crystal  symmetry  system  functional  result
silver tin manganese telluride (AgSnMnTe3)  -  (001) thin film, about 9 Å thick (on the ordered crystal's own axes), with Se for the outermost Te  PBEsol  calculated band gap 0.00 eV
(101) intermetallic Ti3ZnAl2 surface  P4/mmm  10.8 Å film  r2SCAN  work function 3.90 eV